{"formula": "P21/m Nb2Se3(10-1) on F-43m CdS(110)", "xc": "r²SCAN+rVV10", "remark": "this method failed a lab check: work of separation", "ideal work of separation (W_sep) [J m-2]": 0.381}
{"formula": "film of orthorhombic RuSb2(110) on orthorhombic ZnAs(010)", "xc": "r²SCAN+rVV10", "ideal work of separation (W_sep) [J m-2]": 0.866, "shortest interfacial contact distance [Å]": 2.61, "interfacial dipole shift [eV]": -0.264}
{"formula": "film of cubic ZrMo2(100) on layered perovskite Ca3Ti2O7(100)", "xc": "r²SCAN+rVV10", "remark": "this method failed a lab check: work of separation", "ideal work of separation (W_sep) [J m-2]": 2.11}
{"formula": "film of hexagonal Ta3AlC2(0001) on tetragonal W2B(101)", "xc": "r²SCAN+rVV10", "ideal work of separation (W_sep) [J m-2]": 5.68, "shortest interfacial contact distance [Å]": 2.43, "Φ(Ta3AlC2) − Φ(W2B) [eV]": 0.594}